r2SCAN+rVV10 run on LiCuAs3P [P21, #4] finished: cell volume per atom = 19.0 Å^3/atom
r²SCAN run on La2GaSbO7 [Imma, #74] finished: crystallographic density Dx = 6.59 g/cm³, signed distance to the hull of all other phases (positive above) = 22 meV atom⁻¹, crystal binding energy relative to isolated atoms = 5.75 eV atom⁻¹